a-In2O3, O atom (bonded to 4 In; 3.02 Å from the defect) at interstitial H (charge -1; as H on metal; nearest metals In at 1.9 Å, In at 2.0 Å, In at 2.8 Å, In at 2.8 Å and In at 3.3 Å) by LAK on r2SCAN geometries (remark: such values missed their lab check; a learned potential made the glass; usually not the lowest form at this charge) => quadrupole coupling C_Q of ¹⁷O 2.13 MHz